First-principles data

Crystal & System & Theory & Wiberg bond order of the Al–F bond \\
\hline
aqueous species AlF$_6$³⁻ & geometry: octahedral, multiplicity: 1 & ωB97M-V/SMD//B3LYP-D4 with no outer waters & 0.41 \\